Simulation summary

According to DFT-LDA, In4GaPAs4 (I4mm) has a mean density of states in a window of roughly ±0.2 eV centred on E$_F$ of 0.521 states/eV per atom.
According to PET-OMAD-S (machine-learned potential), Sn3GeSi2N8 (Pm) (-2.25% biaxial strain in the (001) plane) has a volume per atom of 13.3 Å^3/atom.
According to GGA-PBE, Co$_2$Ru (P-3m1) (remark: not the ground state) has a total magnetic moment per atom of 0.91 μB per atom.
At the PET-MAD-S 1.6 (machine-learned potential) level, Al$_2$In$_2$AsPSb$_2$ (Pmm2) (-1.5% uniaxial deformation along [100]) shows a volume per atom of 27.8 Å^3/atom.
According to SevenNet-0 (machine-learned potential), LuSbAs (C2) has a formation energy from the elements of -0.74 eV/atom.
According to PET-MAD-S 1.6 (machine-learned potential), In2GaAs3 (Cc) (+1.5% shear strain between [001] and [010]) has a strain energy of 0.665 meV/atom and a tangential stress of 0.515 GPa.
According to PET-MAD-S 1.6+D3(BJ) (machine-learned potential), Si$_2$CGe (I-42d) ((001) plane strained biaxially by +2%, remaining dimensions unchanged) (remark: without LO-TO splitting) has a highest-frequency Γ mode without LO–TO splitting of 652 cm^-1.
At the r2SCAN meta-GGA level, KH$_2$N (I-4) (under an applied pressure of 2 GPa) shows a calculated E$_g$^dir of 2.322 eV.